Simulation summary

At the RPBE-D3//r2SCAN+rVV10 level, Cl/monolayer MoSe2 (freestanding) (coverage 0.66 per nm²) (remark: not checked against measurements) shows an E_ads (negative for stable adsorption) of -1.06 eV and an E_ads (vs. ½ Cl2) of 0.24 eV.
According to rev-vdW-DF2, Al(N(CH3)2)(acac)* decomposition to Al(N(CH3)2)* + acac* over NiAl(110) (Al/Ni-terminated) (acac: acetylacetonate) has a breaking Al-O bond distance at the TS of 2.59 Å, an absolute value of the transition-state imaginary frequency, frozen slab of 137 cm^-1, a net adsorbate charge at the transition state from Bader analysis of -0.15 e and a ZPE correction to the forward barrier of -0.10 eV.
At the r2SCAN+rVV10 level, a surface Mo atom (bonded to O and 10 Mo, and to 2 C of the adsorbate; 0.9 Å below the adsorbate-free surface's top heavy atom) beside intact adsorbed RuCpEt(CO)2 on O-covered Mo(110) (0.50 ML, threefold sites, 2×1) (coverage 0.89 per nm²) shows a molybdenum–oxygen bond length of 2.13 Å, a smallest bond length d(Mo–Mo) of 2.58 Å, a max. Mo-Mo bond distance of 3.42 Å, a shortest Mo–C bond length to the adsorbate of 2.26 Å and a distance from Mo to its farthest bonded C neighbour in the adsorbate of 2.30 Å.
According to harmonic transition-state theory on RPBE//rev-vdW-DF2, CH2CH2I* → CH2CHI* + H* on Cu(111) (remark: only an estimate, as no saddle converged; a reactant or product has no intact minimum) has a log10 kb (s⁻¹ per site, unit coverages) at 300 °C of 4.6.
According to RPBE//r2SCAN+rVV10, the reaction N-H* + AlMe2(OiPr) → N-AlMe(OiPr)* + CH4 (first ligand exchange) on Si(100)-(2×1), with one NH2 and one H on each dimer, and every NH2 on the same side of the row (1.18 nm² cell) (remark: r2SCAN+rVV10 missed its lab check on barriers) has a ΔE‡ relative to the adsorbed reactants of 1.03 eV, a transition state energy ETS referenced to the non-interacting reactants of 0.69 eV and a reverse barrier from the adsorbed products of 1.28 eV.
According to rev-vdW-DF2, BOH/W(110) (remark: this method missed its lab check) has a formation energy referenced to gas-phase BH3, H2O and H2 of -2.61 eV.
At the HSE06 on r2SCAN geometries level, SiGe:N (F-43m, [N] = 1.5×10²¹ cm⁻³, 6.25% of the Ge sublattice) (ordered alloy, periodic array of neutral dopants, at the undoped r2SCAN lattice, site symmetry 3m, no spin-orbit coupling) (remark: not checked against measurements; another form is close in energy, and other methods may prefer it) shows a doping-induced valence band edge shift (aligned at the host cores) of -0.092 eV, a spectral weight retained by the valence band edge of 79 %, a VBM weight on N of 2.8 %, a VB edge exchange splitting (minority spin minus majority spin) of -0.043 eV, a shift of the conduction band minimum on doping, referenced to the host atomic cores of -0.072 eV and a conduction-band-edge spectral weight after doping of 52 %.
At the LAK + defect scattering theory level, substitutional niobium (NbRu) in Ru (space group No. 194) shows a direction-averaged residual resistivity per atomic percent in the dilute limit of 2.73 μΩ cm per at.%.
At the r2SCAN+rVV10 level, a carbon adatom on iridium (111) shows a shortest distance to an Ir atom at the most stable adsorption site of 1.93 Å, a vertical adatom height in the most favourable adsorption site, referenced to the clean surface's outermost atom of 1.07 Å, a Bader charge in the ground-state adsorption site of -0.48 e, a size of the adatom's Hirshfeld spin moment at its lowest-energy binding site of 0.00 Bohr magnetons and a relative energy of the hcp site with respect to the fcc site of -0.256 eV.
At the r2SCAN with semicore states level, an O atom (bonded to 1 In and 2 Ga at 1.87 to 2.20 Å) in amorphous InGaZnO4 of low density (5.24 g/cm³) (defect-free, quenched sample 7) (remark: such values missed their lab check; a learned potential made the glass) shows a nuclear quadrupole coupling constant C_Q of ¹⁷O of 3.16 MHz.
According to PBE0-D3(BJ)//ωB97X-D3(BJ), the Fe(CO)⁺ + CO + 2e⁻ channel in electron ionization of gas-phase Fe(CO)2 (remark: not checked against measurements) has a thermodynamic energy threshold E_thr at 0 K of 8.15 eV.
At the DFT-r2SCAN level, dangling bond on a silicon atom with two nitrogen and one oxygen nearest neighbors, in the vicinity of the Si4O5N2/Si(001) interface (1.9 Å into the amorphous Si4O5N2 from interface 1, total charge 0, reaction: Si-H + HCl → Si-Cl + H2) (remark: one path at one site in one model; not checked against measurements) shows an energy barrier from the initial state to the transition state of 1.79 eV, a reverse energy barrier of 2.08 eV and a reaction energy ΔEr (EFS − EIS) of -0.29 eV.
At the r2SCAN+rVV10 level, the removal of one surface atom as HfF4(g) on HF/a-HfO2 at 6.7 HF adsorbed per nm², with 6.7 OH per nm² before adsorption (1.20 nm² cell) (remark: not checked against measurements; a rebuilt layer, which a real surface needn't reach; an upper bound; one patch of a glass that a learned potential made) shows a lowest removal energy found among the sites, with any ligands supplied by the surface of 6.40 eV.
At the B2GP-PLYP-D3(BJ)//ωB97X-D3(BJ) level, the gas-phase dissociative ionization e⁻ + Ru(allyl)Cl(CO) → RuCl(CO) + allyl⁺ + 2 e⁻ (remark: not checked against measurements; a ground state's spin is unsure) shows a thermodynamic energy threshold E_thr at 0 K of 11.65 eV.
According to r2SCAN+rVV10, AlCl3 adsorbed at bare 4H-SiC (11-20) (coverage 0.93 per nm², intact) has a Bader charge on the adsorbate (net, positive for electron loss) of -0.02 e and an E_vac(after adsorption) − E_vac(before adsorption) of 0.08 eV.
At the optB88-vdW//rev-vdW-DF2 level, Co/Si-terminated CoSi(100): SiCl2OC(CH3)(CHC(CH3)(O))* -> acac* + SiCl2* (acac: acetylacetonate) (remark: the same calculation in rev-vdW-DF2 missed its lab check; the top lies below the separated reactants or products) shows an activation energy (Ea) relative to the adsorbed reactant state of 0.72 eV.
According to B2GP-PLYP-D3(BJ)//ωB97X-D3(BJ), the gas-phase dissociative ionization e⁻ + Ru(Me-amd)(CO)2 → Ru(CO)2 + Me-amd⁺ (rearranged) + 2 e⁻ (Me-amd: N,N'-dimethylacetamidinato) (remark: not checked against measurements) has a thermodynamic energy threshold E_thr at 0 K of 12.12 eV.
At the PBE0-D3(BJ) level, the gas-phase reaction Rh(cod)Cp → Rh(cod) + Cp (cod: 1,5-cyclooctadiene) (remark: not checked against measurements) shows a heat of reaction, ΔH, at 298 K of 381.9 kJ/mol and a ΔS_rxn (298 K, 1 bar) of 206 J/(mol K).
According to DFT-r2SCAN, a Zn atom (bonded to 4 O; 2.99 Å from the defect) at an O vacancy (charge +2; the missing O was bonded to 2 In and 2 Zn; nearest metals Zn at 2.1 Å, In at 2.3 Å, In at 2.5 Å, Zn at 3.0 Å and Zn at 3.1 Å) in amorphous In-Zn oxide (In:Zn = 1:1) (remark: such values missed their lab check; a learned potential made the glass) has a QCC C_Q for Zn-67 of -12.9 MHz and an electric field gradient asymmetry parameter of 0.26.
According to r2SCAN+rVV10, an epitaxial Pd film lattice-matched in plane to single-layer WSe2 (remark: this method missed its lab check on wetting) has a −E_ads per atom for the first monolayer, relative to free atoms (positive = bound) of 2.79 eV.
According to PBE0-D3(BJ)//ωB97X-D3(BJ), the gas-phase dissociation IrH → Ir + H (remark: not checked against measurements; includes a large, rough spin-orbit shift) has a 0 K bond dissociation energy of 2.96 eV.
According to B3LYP-D4/C-PCM, the aqueous oxidation of the Si-H bond of Si(SiH3)3-H (a cluster model of silicon) by peracetic acid with HF (3 further explicit waters, etchant at 1 mol/L, its parts already together, one-step oxidation) (remark: this method missed its lab check; B3LYP-D4 and ωB97M-V disagree, so the saddle may be misplaced) has an increase in Gibbs energy at 25 °C across the pair of points setting the barrier in ωB97M-V of 100.4 kJ/mol.
According to PBE0-D3(BJ), gaseous SiF3(SMe) has a Si-F bond length (central atom to ligand) of 1.572 Å, a Si-S bond length (central atom to ligand) of 2.080 Å, an IAO partial charge of the central Si atom of 1.81 e and a central-atom Si charge from Bader charge analysis of 3.19 e.
According to DFT-r2SCAN, interstitial H (charge +1) in amorphous In-Ga-Zn oxide (In:Ga:Zn = 1:2:1) (remark: not checked against measurements; a learned potential made the glass; without the cell's charged background, about 0.2 eV higher per unit of positive charge; with the core hole its sign may differ; some sites include a lasting rearrangement of the glass) has a ΔBE(O 1s) (initial state, with defect minus without for the same atoms, mean over non-OH O at r ≤ 4 Å from the defect, 15-site average) of 0.08 eV, an initial-state O 1s binding energy shift (averaged over non-hydroxyl O within 4 Å of the defect, relative to the same atoms in the defect-free structure, minimum of 15 sites) of -0.02 eV and an initial-state O 1s core-level shift (CLS) in binding energy, averaged over non-OH O within a 4 Å radius of the defect versus the same atoms in the pristine host, highest among 15 defect sites of 0.15 eV.
According to CCSD(T)//ωB97X-D3(BJ), the gas-phase dissociation Ga(vinyl)3 → Ga(vinyl)2 + C2H3 (remark: not checked against measurements) has a 0 K bond dissociation energy of 3.72 eV.
At the scalar-relativistic CCSD(T) level, a two-atom system of uncharged K and Au in free space (lowest electronic state found, relative to the separate atoms) (remark: not checked against measurements) shows a potential energy of interaction with the atoms 0.4 Å apart of 4013.7 eV, a potential energy of interaction with the atoms 0.45 Å apart of 2839.0 eV, a potential energy of interaction with the atoms 0.6 Å apart of 1159.8 eV, a potential energy of interaction with the atoms 0.7 Å apart of 680.2 eV, a potential energy of interaction with the atoms 0.8 Å apart of 404.2 eV and a potential energy of interaction with the atoms 0.9 Å apart of 247.0 eV.
At the DFT-HSE06 level, interstitial F in WO3 (space group P21/c) (remark: a lower state may be missing; this method missed its lab check) shows a lowest stable charge state of -1 e.
According to r2SCAN ΔSCF, a Ga atom (with a share of the trapped electrons; neighbours O at 1.86, 1.92 and 1.94 Å; nearest metal Ga at 2.41 Å; 2.48 Å from the defect) at interstitial H (charge -1; as a hydroxyl; nearest metals Ga at 2.5 Å, Ga at 2.6 Å, Ga at 2.6 Å, Ga at 2.7 Å and Ga at 3.0 Å) in amorphous Ga2O3 (remark: not checked against measurements; a learned potential made the glass; metals trap two of the electrons, and in HSE06 such forms are almost never as stable as charge +1; without the cell's charged background, about 0.2 eV higher per unit of positive charge) has a Ga 2p XPS binding energy shift vs. the mean over Ga atoms in the defect-free film of -0.43 eV.
At the DFT-r2SCAN level, interstitial platinum (Pt_i) diffusion in c-In2O3 (path: the lowest for long-range travel, charge +2) (remark: depends on the cell's size; not checked against measurements) shows an activation energy for migration of 1.35 eV, an activation volume for migration (positive when the barrier increases with pressure) of 7.5 Å3, a rate of change of the diffusion barrier with equibiaxial tensile strain in the (001) plane, lowest value over orientations of -133 meV/%, a rate of change of the diffusion barrier with equibiaxial tensile strain in the (001) plane, highest value over orientations of -17 meV/%, a minimum strain derivative of the migration barrier over orientations, uniaxial stress along [110] (tensile strain positive) of -112 meV/% and an upper limit over orientations of the slope of hopping barrier versus tensile strain, uniaxial loading along [110] of 100 meV/%.
According to harmonic transition-state theory on RPBE//rev-vdW-DF2, the reaction Ru(acac)3* → Ru(CH3C(O)CC(CH3)O)(acac)2* + H* on Al-terminated RuAl(100) precovered with 1.2 acac per nm² (1.61 nm² cell, acac: acetylacetonate) (remark: the barrier may be too high, as the path starts above the reactants' lowest state; any barrier to entering the layer is left out; may be too fast, as any rise to the separated fragments isn't counted) has a log10(reaction probability per collision from the gas) at 300 °C, site blocking by the layer ignored of -29.4.
According to DFT-HSE06, antisite gallium on the nitrogen sublattice (GaN) in wurtzite GaN (space group No. 186) (charge -1, spin 1/2, about Cs symmetry, nucleus: Ga with 3 N at 1.94 to 1.99 Å and 1 Ga at 2.22 Å, 2.22 Å from the atom with the most spin, mean of 2 alike) (remark: the isotropic part lacks core polarization) has a ⁶⁹Ga principal hyperfine coupling constant (smallest in magnitude) of 193 MHz, a gallium-69 hyperfine parameter along the principal axis of second-strongest coupling of 196 MHz and a largest-magnitude principal value of the ⁶⁹Ga hyperfine tensor of 264 MHz.
At the ωB97X-D3(BJ) level, gaseous IrH2⁺ (triplet, cation of: iridium dihydride) shows a harmonic vibrational wavenumber (mode 1 of 3, in increasing order) of 645 cm^-1, a harmonic vibrational wavenumber (mode 2 of 3, in increasing order) of 2395 cm^-1 and a harmonic vibrational wavenumber (mode 3 of 3, in increasing order) of 2415 cm^-1.